{"formula": "NdPt2Ge2", "sg": "I4/mmm", "xc": "r2SCAN+rVV10", "transport spin polarisation Pt (negative for minority spin) [%]": 0.0, "rms Fermi velocity [10⁵ m/s]": 6.07, "minimum plasma energy ħω_p over all directions [eV]": 4.73, "resistivity–MFP product [10⁻¹⁶ Ω m²]": 11.9, "best-axis ρλ product [10⁻¹⁶ Ω m²]": 9.4, "highest ρλ among the transport axes [10⁻¹⁶ Ω m²]": 13.7}
{"formula": "SrPdSi", "sg": "P213", "xc": "r²SCAN", "transport spin polarisation Pt (negative for minority spin) [%]": 0.0}
{"formula": "Fe4ZnB4", "sg": "Immm", "xc": "r²SCAN", "transport spin polarisation Pt (negative for minority spin) [%]": 44}
{"formula": "LaAgSb2", "sg": "P4/nmm", "xc": "r2SCAN+rVV10", "transport spin polarisation Pt (negative for minority spin) [%]": 0.0, "rms Fermi velocity [10⁵ m/s]": 9.67, "minimum plasma energy ħω_p over all directions [eV]": 1.03, "resistivity–MFP product [10⁻¹⁶ Ω m²]": 27.6, "best-axis ρλ product [10⁻¹⁶ Ω m²]": 18.9, "highest ρλ among the transport axes [10⁻¹⁶ Ω m²]": 374.3}
{"formula": "Y4C4I3", "sg": "C2/m", "xc": "r2SCAN+rVV10", "transport spin polarisation Pt (negative for minority spin) [%]": 0.0, "rms Fermi velocity [10⁵ m/s]": 6.22, "minimum plasma energy ħω_p over all directions [eV]": 0.19, "resistivity–MFP product [10⁻¹⁶ Ω m²]": 38.2, "best-axis ρλ product [10⁻¹⁶ Ω m²]": 15.7, "maximum plasma frequency over all directions [eV]": 4.55}
{"formula": "Th3In", "sg": "P4122", "xc": "r²SCAN", "transport spin polarisation Pt (negative for minority spin) [%]": 0.0, "minimum plasma energy ħω_p over all directions [eV]": 2.05, "maximum plasma frequency over all directions [eV]": 2.53, "resistivity–MFP product [10⁻¹⁶ Ω m²]": 26.1, "best-axis ρλ product [10⁻¹⁶ Ω m²]": 20.8, "highest ρλ among the transport axes [10⁻¹⁶ Ω m²]": 30.0}